First-principles data

crystal & system & functional & remark & result \\
\hline
Co(CO)$_3$(NO)* → Co(CO)$_2$(NO)* + CO* over CoAl(110) terminated by Al and Co, CH$_3$ precoverage 4.4 nm⁻² & 0.91 nm² surface supercell & harmonic transition-state theory on rev-vdW-DF2 & this method missed its lab check on clean surfaces' barriers; the saddle has no imaginary mode on a rigid slab; the layer rearranges into a higher form than its reference, and a lower one may exist; may be too fast, as any rise to the separated fragments isn't counted; further bonds break past the saddle & log10 of the reaction probability per collision from the gas (300 °C, if the layer doesn't block it) 0.0 \\
surface step HCOOH* → HCO* + OH* on Mo (321) precovered by 1.2 C6H5C2H5 per nm² & 1.67 nm² cell, PhEt: ethylbenzene & harmonic transition-state theory on RPBE//rev-vdW-DF2 & any barrier to entering the layer is left out & log10 of the reaction probability per collision from the gas (300 °C, if the layer doesn't block it) -0.1 \\
reaction Ni(CO)4* → Ni(CO)3* + CO* on Ni-terminated δ-Ni2Si(100) (axes b < a < c) precovered with 2.9 N(CH3)2 per nm² & 1.05 nm² surface supercell & harmonic transition-state theory on rev-vdW-DF2 & this method missed its lab check on clean surfaces' barriers; the layer rearranges into a higher form than its reference, and a lower one may exist; the saddle is mainly another motion than the bond's breaking; may be too fast, as any rise to the separated fragments isn't counted & log10 of the reaction probability per collision from the gas (300 °C, if the layer doesn't block it) 0.0 \\
the reaction MoBr4* → MoBr3* + Br* on Si-terminated tetragonal MoSi2(112) precovered with 16.9 Si per nm² & 1.24 nm² cell & harmonic transition-state theory on RPBE//rev-vdW-DF2 & the layer has a lower arrangement that the search missed; the saddle has no imaginary mode on a rigid slab; the surface itself rearranges; counts from the reactant's rearranged layer; may be too fast, as any rise to the separated fragments isn't counted & log10 of the reaction probability per collision from the gas (300 °C) 0.0 \\
reaction Sc(Me-amd)Cp2* → Sc(Me-amd)(Cp)* + (Cp)* on Al/Sc-terminated Al3Sc(111) precovered with 2.5 CH3CH(CH2)CH3 per nm² & 2.03 nm² cell, Me-amd: N,N'-dimethylacetamidinate & harmonic transition-state theory on rev-vdW-DF2 & this method missed its lab check on clean surfaces' barriers; the barrier may be far too high, as the path may not begin at the reactant's lowest pose; the barrier may be far too high, as the top wasn't joined to the reactant; any barrier to entering the layer is left out; no saddle, as the path falls straight to the products; may be too fast, as any rise to the separated fragments isn't counted & log10 of the reaction probability per collision from the gas (300 °C, if the layer doesn't block it) -7.4 \\
WCl$_6$* → WCl$_5$* + Cl* on tetragonal WSi$_2$(112), Si-terminated, 4.8 CH$_3$ nm⁻² precoverage & 1.24 nm² surface supercell & harmonic transition-state theory on RPBE//rev-vdW-DF2 & the barrier may be too high, as the path starts above the reactants' lowest state; the layer rearranges into a higher form than its reference, and a lower one may exist; any barrier to entering the layer is left out & log10 of the reaction probability per collision from the gas (300 °C, if the layer doesn't block it) -11.2 \\
the reaction RuOF4* → RuF4* + O* on Ru(0001) precovered with 13.8 Al per nm² & 1.02 nm² cell & harmonic transition-state theory on r2SCAN+rVV10//rev-vdW-DF2 & the same calculation in rev-vdW-DF2 missed its lab check on clean surfaces' barriers; no saddle, as the path falls straight to the products; may be too fast, as any rise to the separated fragments isn't counted; further bonds break past the saddle & log10 of the reaction probability per collision from the gas (300 °C) 0.0 \\
SiH$_4$* → SiH$_3$* + H* on CoSi(100) (Co/Si-terminated) with 0.6 nm⁻² of preadsorbed 1,4-diisopropyl-1,4-diazabutadiene & 1.56 nm² cell, iPr-dad: 1,4-diisopropyl-1,4-diazabutadiene & harmonic transition-state theory on r2SCAN+rVV10//rev-vdW-DF2 & the same calculation in rev-vdW-DF2 missed its lab check on clean surfaces' barriers; the saddle has no imaginary mode on a rigid slab; the energy of spin polarization is rev-vdW-DF2's; the saddle is mainly another motion than the bond's breaking; the slab's lower magnetic state isn't used & log10 of the reaction probability per collision from the gas (300 °C, if the layer doesn't block it) 0.0 \\
reaction Rh(EtCp)(cod)* → Rh(EtCp)* + cod* on Rh(211) & cod: 1,5-cyclooctadiene & harmonic transition-state theory on RPBE//rev-vdW-DF2 & the barrier may be far too high, as the path may not begin at the reactant's lowest pose; DFT didn't follow the whole path & log10 of the reaction probability per collision from the gas (300 °C) -11.8 \\
reaction NiCp(NO)* → Ni(cyclo[CCHCHCHCH])(NO)* + H* on Si-terminated NiSi2(111) precovered with 7.8 H per nm² & 1.15 nm² surface supercell & harmonic transition-state theory on r2SCAN+rVV10//rev-vdW-DF2 & the same calculation in rev-vdW-DF2 missed its lab check on clean surfaces' barriers; the surface itself rearranges; the layer rearranges into a higher form than its reference, and a lower one may exist; may be too fast, as any rise to the separated fragments isn't counted & log10 of the reaction probability per collision from the gas (300 °C, if the layer doesn't block it) -12.4 \\
reaction Ir(MeCp)(cod)* → Ir(MeCp)* + cod* on Ir(111) precovered with 1.2 (MeCp) per nm² & 1.61 nm² cell, cod: 1,5-cyclooctadiene & harmonic transition-state theory on RPBE//rev-vdW-DF2 & a lower path, on which other bonds change too, may exist; DFT didn't follow the whole path; may be too fast, as any rise to the separated fragments isn't counted & log10 of the reaction probability per collision from the gas (300 °C, if the layer doesn't block it) -34.1 \\
SiH$_2$Cl$_2$* → SiH$_2$Cl* + Cl* on the Si-terminated TaSi$_2$(10$\bar{1}$2) surface with 7.9 CH$_3$/nm² preadsorbed & 1.53 nm² surface supercell & harmonic transition-state theory on rev-vdW-DF2 & this method missed its lab check on clean surfaces' barriers; the layer has a lower arrangement that the search missed; the surface itself rearranges; the layer rearranges into a higher form than its reference, and a lower one may exist; the barrier may be far too high, as the top wasn't joined to the reactant; no saddle, as the path falls straight to the products; further bonds break past the saddle & log10 of the reaction probability per collision from the gas (300 °C, if the layer doesn't block it) -21.5 \\